Calculated properties

r²SCAN+rVV10 run on substitutional La_Hf defect at the (010) 180° domain wall of Pca2_1 Hf₀.₅Zr₀.₅O₂, tetragonal pattern kept, polar layers in register, cations ordered in planes alternating along c, -1% biaxial strain across the polar axis, charge -1, defect at (0, 0, 0) of the non-polar parent cell, one defect per 53 Å² of wall (remark: not checked against measurements; uncorrected for its images' field, which can attract the wall) finished: abs(E_domain 1 − E_domain 2) of the defect = 0.000 eV
r²SCAN on r²SCAN+rVV10 geometries run on lanthanum replacing zirconium paired with a vacancy of oxygen at the 180-degree domain wall on (100) in polar orthorhombic (Pca21) ZrO₂, tetragonal distortion reversed and polar layers not offset, charge +1, defect at fractional (0, 0, 0) and (-0.25, -0.25, 0.25) of the non-polar parent cell, 3-coordinate O site, areal density one defect per 51 Å² of wall (remark: not checked against measurements; uncorrected for its images' field, which can attract the wall) finished: abs(E_domain 1 − E_domain 2) of the defect = 0.003 eV